Computed values

formula & space group & system & method & result \\
\hline
Cs4WTeO6 & P3 & +4.5% shear strain between [1-100] and [11-20] & DFT-LDA & mean distance to the closest neighbouring atom 2.197 Å; smallest first-neighbour distance of oxygen 1.776 Å; longest O–neighbour distance in the first coordination sphere 1.872 Å \\
tetragonal MnFe & P4/nmm, No. 129 & under biaxial strain of +1.5% in the (001) plane, other dimensions fixed & DFT (PBEsol) & mean distance to the closest neighbouring atom 2.416 Å; smallest first-neighbour distance of iron 2.434 Å; longest Fe–neighbour distance in the first coordination sphere 2.462 Å \\
orthorhombic W$_2$MoSi$_6$ & C222, No. 21 & under biaxial strain of +3% in the (001) plane, other dimensions fixed & DFT (PBEsol) & mean distance to the closest neighbouring atom 2.577 Å; smallest first-neighbour distance of tungsten 2.593 Å; longest W–neighbour distance in the first coordination sphere 2.741 Å \\
Pd2B & I4/mcm & on the lattice of Ni2B & DFT (PBEsol) & mean distance to the closest neighbouring atom 2.108 Å; avg. NN distance at the Pd site (15 neighbors) 2.442 Å \\
rhombohedral ordered Ga$_{0.5}$Al$_{1.5}$O$_3$ & R3, No. 146 & under biaxial strain of +2.4% in the (0001) plane, other dimensions fixed & DFT (PBE) & mean distance to the closest neighbouring atom 1.921 Å; smallest first-neighbour distance of gallium 1.962 Å; longest Ga–neighbour distance in the first coordination sphere 2.153 Å \\
orthorhombic Sn$_2$Si$_5$ & Imma, No. 74 & in the Ge$_2$Si$_5$ lattice & DFT (PBE) & mean distance to the closest neighbouring atom 2.343 Å; avg. NN distance at the Sn site (4 neighbors) 2.646 Å \\
tetragonal HfO$_2$ & - & sheared by +4.5% between the [100] and [001] axes & DFT (PBE) & mean distance to the closest neighbouring atom 2.054 Å; smallest first-neighbour distance of oxygen 2.049 Å; longest O–neighbour distance in the first coordination sphere 2.073 Å \\
hexagonal Cd$_2$Bi & P6$_3$/mmc, No. 194 & in the In$_2$Bi lattice & DFT (PBEsol) & mean distance to the closest neighbouring atom 3.181 Å; mean first-shell distance at the Cd site 3.444 Å \\
LiNbS3 & R3c & +1.5% biaxial strain in the (0001) plane, other dimensions held & DFT (PBE) & mean distance to the closest neighbouring atom 2.371 Å; smallest first-neighbour distance of sulfur 2.316 Å; longest S–neighbour distance in the first coordination sphere 2.691 Å \\
CdCl$_2$ & - & freestanding sheet, +2% in-plane biaxial strain & DFT (PBEsol) & mean distance to the closest neighbouring atom 2.642 Å; geometric thickness (center to center of the outermost atoms) 2.777 Å; smallest first-neighbour distance of chlorine 2.642 Å; longest Cl–neighbour distance in the first coordination sphere 2.642 Å \\
ZrSnS$_2$Se$_2$ & - & freestanding sheet, +3% in-plane biaxial strain & DFT (PBE) & mean distance to the closest neighbouring atom 2.585 Å; geometric thickness (center to center of the outermost atoms) 3.165 Å; smallest first-neighbour distance of sulfur 2.473 Å; longest S–neighbour distance in the first coordination sphere 3.313 Å \\
TiMo6 & Fmmm & -2.4% biaxial strain in the (010) plane, other dimensions held & DFT (PBEsol) & mean distance to the closest neighbouring atom 2.632 Å; smallest first-neighbour distance of molybdenum 2.623 Å; longest Mo–neighbour distance in the first coordination sphere 2.702 Å \\
La2O3 & P-4m2 & on the lattice of Gd2O3 & DFT (PBEsol) & mean distance to the closest neighbouring atom 2.311 Å; avg. NN distance at the La site (6 neighbors) 2.328 Å \\
monoclinic MgZn$_2$O$_3$ & Cm, No. 8 & under biaxial strain of +3.6% in the (100) plane, other dimensions fixed & r2SCAN meta-GGA & mean distance to the closest neighbouring atom 2.016 Å; smallest first-neighbour distance of zinc 2.010 Å; longest Zn–neighbour distance in the first coordination sphere 2.040 Å \\
trigonal ordered CdS$_{0.375}$Te$_{0.625}$ & P3m1, No. 156 & uniaxially strained by +2% along [0001], zero transverse strain & DFT (PBEsol) & mean distance to the closest neighbouring atom 2.667 Å; smallest first-neighbour distance of tellurium 2.783 Å; longest Te–neighbour distance in the first coordination sphere 2.854 Å \\
InSbTe3 & - & sheet, on the lattice of BiSbTe3 & DFT (PBE) & mean distance to the closest neighbouring atom 2.995 Å; geometric thickness (center to center of the outermost atoms) 7.114 Å; avg. NN distance at the In site (6 neighbors) 3.050 Å \\
V3S4Se2 & P-3m1 & +1.5% uniaxial strain along [11-20], other dimensions held & PBE+D3(BJ) & mean distance to the closest neighbouring atom 2.368 Å; smallest first-neighbour distance of vanadium 2.327 Å; longest V–neighbour distance in the first coordination sphere 2.485 Å \\
cubic MoOS & F-43m, No. 216 & sheared by +1.8% between the [001] and [110] axes & DFT (PBE) & mean distance to the closest neighbouring atom 2.374 Å; smallest first-neighbour distance of molybdenum 2.364 Å; longest Mo–neighbour distance in the first coordination sphere 2.425 Å \\
tetragonal HfZr$_2$N$_3$ & I4/mmm, No. 139 & under biaxial strain of +2% in the (100) plane, other dimensions fixed & DFT (PBEsol) & mean distance to the closest neighbouring atom 2.274 Å; smallest first-neighbour distance of nitrogen 2.258 Å; longest N–neighbour distance in the first coordination sphere 2.350 Å \\
trigonal ordered Ga$_{0.5}$Al$_{0.5}$N & P3m1, No. 156 & sheared by +6.75% between the [11-20] and [1-100] axes & DFT-LDA & mean distance to the closest neighbouring atom 1.890 Å; smallest first-neighbour distance of aluminum 1.882 Å; longest Al–neighbour distance in the first coordination sphere 1.908 Å \\
Cd$_2$SnBr$_6$ & - & freestanding sheet & DFT (PBE) & mean distance to the closest neighbouring atom 2.838 Å; geometric thickness (center to center of the outermost atoms) 3.304 Å; unit-cell parameter a 4.144 Å; unit-cell edge length b 21.82 Å; avg. NN distance at the Cd site (6 neighbors) 2.829 Å \\
monoclinic GeSi$_2$O$_6$ & C2/c, No. 15 & in the SnSi$_2$O$_6$ lattice & r2SCAN meta-GGA & mean distance to the closest neighbouring atom 1.659 Å; avg. NN distance at the Ge site (6 neighbors) 1.989 Å \\
MnPTe$_3$ & - & freestanding sheet & DFT (PBEsol) & mean distance to the closest neighbouring atom 2.510 Å; geometric thickness (center to center of the outermost atoms) 3.124 Å; unit-cell parameter a 6.655 Å; mean first-shell distance at the Te site 2.584 Å \\
rhombohedral HgSnAsBi & R3m, No. 160 & in the HgGeAsBi lattice & DFT (PBE) & mean distance to the closest neighbouring atom 2.673 Å; avg. NN distance at the Sn site (4 neighbors) 2.745 Å \\